Computed values

[r²SCAN] SnIn2CuBa (I4mm): electronic density of states at the Fermi level N(E_F) = 0.35 per eV per atom
[r²SCAN] PtCoV2H (P4/mmm): electronic density of states at the Fermi level N(E_F) = 0.46 per eV per atom